Computed values

lutetium-doped wurtzite Al0.67Sc0.33N (16.7% of cation sites) (no applied stress, one SQS realization with cell contents Al24Sc16Lu8N48, uniformly poled (one domain)) was studied in GGA-PBEsol (remark: not checked against measurements), where its C11 equals 259 GPa, its C12 equals 155 GPa, its C13 equals 133 GPa, its C33 equals 133 GPa and its C44 equals 102 GPa.

Within ωB97X-D3(BJ), gaseous Cu(hfac)(vtms)⁻ (doublet, anion of: (hexafluoroacetylacetonato)(vinyltrimethylsilane)copper) is found to have a vibrational zero-point energy of 6.009 eV.

A Ge_Si-N_Si pair in diamond cubic elemental silicon [#227] (charge 0, spin 1/2, about C3v symmetry, nucleus: Ge with 3 Si at 2.37 Å, part of the defect and with the most spin) was studied in PBEsol on HSE06 geometries (remark: sensitive to the k-mesh), where its ∫(ρ↑ − ρ↓) dV over the atom's Voronoi cell equals 0.363 electrons.

Within HSE, the point defect Mn_Hf in hafnon (hafnium(IV) silicate) (ground-state configuration in each charge state) (remark: not checked against measurements) is found to have a V_rel (q = -2, E_F = VBM) of 6.0 Å^3 and a V_rel (q = -2, E_F = CBM) of -1.9 Å^3.

Within DD-PBE0, one N atom replacing one O atom in amorphous In-Zn oxide (In:Zn atomic ratio 1:1) (at the oxygen position bound to zinc at 1.92, 1.96 and 2.04 Å and to indium at 2.21 Å before defect formation) (remark: a learned potential made the glass; not checked against measurements, and a related check on crystals missed; a single hole may be bound too weakly; one site in one model) is found to have a (0/-1) CTL below the CBM of 0.69 eV and a (0/-1) CTL above the VBM of 1.92 eV.

Within r²SCAN, an O atom (bonded to 3 In and 1 Ga; 2.72 Å from the defect) at an O vacancy (charge +2; the missing O was bonded to 3 In and 1 Ga; nearest metals Ga at 2.0 Å, In at 2.3 Å, In at 2.5 Å, In at 2.7 Å and In at 3.3 Å) in amorphous InGaO_x (In/Ga = 1/1) (remark: such values missed their lab check; a learned potential made the glass) is found to have a ¹⁷O quadrupole coupling C_Q (eQV_zz/h) of 1.63 MHz and an EFG tensor asymmetry of 0.89.

Within PBEsol on r2SCAN+rVV10 geometries, a shorted capacitor of wurtzite Al0.86Sc0.14N (0001) between Mo(111) electrodes (8 cation planes thick, ordered alloy with zigzag chains of the rarer cation, bcc Mo strained to fit the film, abrupt single-domain model) (remark: not checked against measurements; the electrode is strained by up to 5.8%) is found to have an out-of-plane internal field E_int in the film (positive if parallel to the polarization) of -1.4 MV/cm.

Within RPBE//rev-vdW-DF2, H2 adsorbed on Ru(0001) with a precoverage of 3.9 C2H5 nm⁻² (simulation cell of 1.02 nm² in the surface plane) (remark: the same calculation in rev-vdW-DF2 missed its lab check on clean surfaces; an adsorbed state may be short-lived; it may split as it lands) is found to have an adsorption energy difference from the bare surface (positive if weaker) of 0.08 eV.

aluminum on the ruthenium sublattice at the asymmetric Σ75 boundary between (3 -4 0) and (2 -11 10) grains of CsCl-type RuAl misoriented by 52.2° (antisite coverage 5.99 atoms/nm², most stable arrangement identified) was studied in GGA-PBEsol (remark: not checked against measurements; a lower structure may exist; may depend on the cell's size), where its avg. segregation energy per anti-site atom (ref. substitutional site in bulk RuAl, negative = attractive) equals -0.72 eV.

Within B3LYP-D4/C-PCM, the first transition state in the aqueous cleavage of the Si-N bond of Si(NH2)2F-NHSiH3 (a cluster model of silicon nitride) by acetic acid (3 further explicit waters, etchant at 1 mol/L, associative path; at this point: Si-O forms) is found to have a Si(central)–N(leaving) bond length of 1.696 Å, an imag. freq. (abs. value) of 118 cm^-1, a length of the forming Si–O bond of 2.377 Å and an angle between the forming bond and the leaving-group bond of 83 deg.

Within HSE06 ΔSCF on HSE06+D3(BJ) geometries, a Hf atom (bonded to 5 O at 1.96 to 2.11 Å; 3.3 Å from the defect's centre; 2.1 Å into the amorphous HfO2 from the interface) at an O dangling bond (backed by one Hf) (charge +1; 2.4 Å into the amorphous HfO2 from the interface) in a stack of amorphous HfO2 on monolayer MoS2 (remark: atoms' shifts narrowly missed their lab check; one small model of the interface; atoms move off their sites; the frozen core made Hf's shifts 21% too large in test molecules) is found to have a Hf 4f BE shift vs. the same atom without the defect of 0.04 eV.

yttrium-doped wurtzite GaN (33.3% of cation sites) ((0001) film, equibiaxial strain -2%, one SQS realization (Ga32Y16N48), single polarization domain) was studied in r2SCAN+rVV10 (remark: not checked against measurements), where its C11 equals 236 GPa, its C12 equals 132 GPa, its C13 equals 126 GPa, its C33 equals 246 GPa and its C44 equals 48 GPa.

Within RPBE on rescaled r2SCAN geometries (VASP), In on Ag's site at the intrinsic stacking fault on (111) in Ag [Fm-3m] (relative to its site in the bulk) (remark: not checked against measurements) is found to have a segregation energy in a hexagonally stacked layer 1.2 Å from the fault centre of -0.013 eV and an E_site at d = 3.6 Å from the fault center (cubic layer) of 0.000 eV.

An O atom (bonded to 1 In and 2 Zn at 1.87 to 2.07 Å) in amorphous In-Zn oxide (In:Zn = 5:1) (defect-free, quenched sample 2) was studied in LAK on r2SCAN geometries (remark: such values missed their lab check; a learned potential made the glass), where its ¹⁷O quadrupole coupling C_Q (eQV_zz/h) equals 4.54 MHz.

Within RPBE on rescaled r2SCAN geometries, an added fluorine atom in amorphous Ta36Si14N50 (in one cell, at the highest saddle of the easiest endless path, with nearby atoms Si 2.05, Ta 2.23, Ta 2.23, N 2.27, Ta 2.57 Å away, without zero-point energy) (remark: not checked against measurements; a cell of the glass isn't fully settled; for H in metallic glasses such barriers are mostly above the measured ones; a learned potential made the glass) is found to have a per-atom activation energy of the permeation coefficient with F2 gas as the reference state of -0.83 eV and an activation energy for diffusion Q_d of 2.40 eV.

Within r2SCAN on r2SCAN+rVV10 geometries, a Cl atom (bonded to B, and to Mo of the surface; one of 3 alike) of intact adsorbed BCl3 on bare Mo(110) (coverage 0.89 per nm²) (remark: at best metastable, as a reacted form is lower) is found to have a Bader charge on Cl in the ground state of -0.68 e, a Bader charge on Cl in the core-hole state, including the charge of the hole of -0.09 e, an increase in the adsorbate's Bader electron population with the core hole (an overestimate of the charge transfer) of 0.56 and a CLS_max − CLS_min for Cl 2p3/2 over like atoms (initial state) of 0.07 eV.

AlB2-type BaGa2 [P6/mmm] (r2SCAN structure) was studied in r2SCAN + Boltzmann transport with a constant mean free path (remark: this method missed its lab check; the mean Hall coefficient's sign depends on the scattering that is assumed; so anisotropic that a polycrystal's value can lie far from the mean), where its ordinary R_H (B ∥ a, B → 0, 295 K) equals -15.5 ×10⁻¹⁰ m³/C, its ordinary Hall resistivity per unit field ρ_H/B at 295 K for weak B along c (negative for electron-like conduction) equals 7.91 ×10⁻¹⁰ m³/C and its orientation-averaged normal Hall coefficient at 295 K (low field, negative for n-type conduction) equals -7.67 ×10⁻¹⁰ m³/C.

Within HISS, an O vacancy with added H near the interface of amorphous Al2O3 on amorphous InGaZnO4 (1.6 Å into the amorphous InGaZnO4 from interface 2) (remark: one site in one model; includes a wider rearrangement of the stack; a lower structure may be missing; the passivant doesn't stay bonded at the defect; an unsure charge correction; its depth differs with its charge; not checked against measurements) is found to have a binding energy with respect to atomic H (positive = exothermic binding) at E_F = E_V of amorphous InGaZnO4 of 5.81 eV and an energy gain on capture of a free H atom (positive if bound), Fermi level at the centre of the a-InGaZnO4 gap of 4.04 eV.

Within transition-state theory on r2SCAN+rVV10, the reaction NH2* + benzotriazole → C6H4N3* + NH3 on amorphous Si3N4 surface with 4.3 NH2 nm⁻² and 4.3 NH nm⁻² (1.16 nm² periodic slab, gas held at 10 Pa) (remark: this method missed its lab check on sticking probabilities; its edge-sharing tetrahedra may be unusually reactive; one patch of a glass that a learned potential made; the saddle may be that of another motion; the slab has a lower form) is found to have an Arrhenius activation energy E_a with the adsorbed state as initial state, T = 250 °C of 1.18 eV, a log10(A / s⁻¹) for the reaction from the adsorbed state at 250 °C of 12.9, a common logarithm of the forward reaction rate coefficient (per second, from the adsorbed state) at 250 °C of 1.5, a log k_b (base 10, backward reaction, s⁻¹) at 250 °C of 4.1 and a log10 of the reactive sticking probability at 250 °C of -6.2.

the Mo vacancy on Si-terminated A15 Mo3Si(210) (most stable bulk-truncated termination) was studied in GGA-PBEsol (remark: the same calculation in r2SCAN missed its lab check on pure metals' adatoms; a lower path may exist; this ideal face wouldn't be stable in equilibrium), where its migration energy barrier transverse to [001] equals 4.48 eV.

tetragonal LuZn12 [#139] (after r2SCAN structural relaxation) was studied in HSE, where its ballistic conductance per unit area across the (001) plane equals 0.600 ×10¹⁵ S/m², its ballistic conductance per unit area across the (100) plane equals 0.388 ×10¹⁵ S/m², its ballistic conductance per unit area across the (110) plane equals 0.407 ×10¹⁵ S/m², its ballistic conductance per unit area across the (101) plane equals 0.557 ×10¹⁵ S/m² and its ballistic conductance per unit area across the (111) plane equals 0.529 ×10¹⁵ S/m².

Within PBE0-D3(BJ), the gas-phase reaction Al(iBu)3 + HF → Al(iBu)2F + isobutane is found to have a 298 K reaction enthalpy of -188.9 kJ/mol and a ΔS_rxn at 298 K and 1 bar of 40 J/(mol K).

Within r²SCAN, the Σ9(114)[1-10] symmetric tilt GB in fcc Ir (remark: this method missed its lab check; a lower structure may exist) is found to have an excess energy of the grain boundary per unit area of 1.63 J m⁻² and a V_exc per unit area of 0.31 Å.

Within CCSD(T)//ωB97X-D3(BJ), the gas-phase dissociation MgBr(OH) → MgBr + OH (remark: not checked against measurements) is found to have a bond dissociation energy at 0 K of 4.70 eV.

Within r2SCAN+rVV10, the band of the symmetric C-H stretch of CH3 bonded to Si (8 modes per cell) on α-cristobalite SiO2(101) with 4.9 Si-CH3 per nm² (lateral cell size 1.6 nm²) (remark: not checked against measurements) is found to have an integrated IR absorption intensity per cell, polarised along the surface normal of 11 km/mol.

Si-N bond scission by aqueous H3PO4 in Si(NH2)F2-NH2 (a model cluster for Si3N4) (1 M etchant, 3 more waters treated explicitly, associative channel, distinct from the lowest-lying path found) was studied in r2SCAN-D4/SMD//B3LYP-D4 (remark: this method missed its lab check; ωB97M-V's Si-N barriers are far below those from measured etch rates), where its ΔG‡(25 °C, largest rise from reactants or any earlier minimum) equals 56.5 kJ/mol.

NbOI2-structured monolayer NbOBr2 (ε_xx = ε_yy = -4%, geometry optimized from a polar structure) was studied in r²SCAN (remark: not checked against measurements; it has no polar well), where its valence band edge referenced to the upper vacuum level equals -6.038 eV and its energy of the conduction band bottom with the top-side vacuum level set to zero equals -4.892 eV.

Within LDA, Mg-Ta co-doped wurtzite GaN with 25% Mg and 12.5% Ta on the cation sites (zero external stress, random alloy modelled by one Ga30Mg12Ta6N48 SQS) (remark: the same calculation in HSE06 missed its lab check) is found to have a calculated E_gap (counting any defect levels) of 1.59 eV.

Within PW6B95-D3(BJ)//ωB97X-D3(BJ), the gas-phase reaction HfCpCl3 + SiH(OSiH3)3 → Hf(Si(OSiH3)3)CpCl2 + HCl (second reactant: a molecular model of a hydride; surface modeled: silica) (remark: not checked against measurements) is found to have a ΔH_r(T = 298 K) of 185.8 kJ/mol.

tetragonal YRu2Ge2 [#139] (after r2SCAN structural relaxation) was studied in PBEsol + Boltzmann transport with a constant relaxation time (remark: the same calculation in r2SCAN missed its lab check on Hall coefficients for a constant mean free path), where its ordinary R_H (B ∥ a, B → 0, 295 K) equals 2.84 ×10⁻¹⁰ m³/C, its ordinary Hall resistivity per unit field ρ_H/B at 295 K for weak B along c (negative for electron-like conduction) equals 0.909 ×10⁻¹⁰ m³/C and its orientation-averaged normal Hall coefficient at 295 K (low field, negative for n-type conduction) equals 2.20 ×10⁻¹⁰ m³/C.

Within r²SCAN, an In atom (neighbours O at 2.11, 2.14, 2.20, 2.20 and 2.23 Å; H at 1.90 Å; nearest metal In at 3.11 Å; 1.9 Å from the defect) at interstitial H (charge -1; as H on metal; nearest metals In at 1.9 Å, In at 2.0 Å, In at 2.8 Å, In at 2.8 Å and In at 3.3 Å) in amorphous In2O3 (remark: not checked against measurements; a learned potential made the glass; usually not the lowest form at this charge; without the cell's charged background, about 0.2 eV higher per unit of positive charge; with the core hole its sign may differ) is found to have an In 1s binding energy shift without final-state effects, relative to the In average in the defect-free film of -0.25 eV and an In 1s binding energy shift in the initial-state approximation, relative to the same atom without the defect of -0.22 eV.

A F_N-P_N pair in wurtzite gallium mononitride (ground-state configuration in each charge state) was studied in HSE (remark: its two charges lie on unlike sites or axes; not checked against measurements), where its (+2/0) CTL above the VBM equals 2.29 eV, its pressure coefficient of the energy separation from the VBM up to the (+2/0) level equals -4 meV/GPa and its d(E_C − E_T)/dp, +2/0 level equals 42 meV/GPa.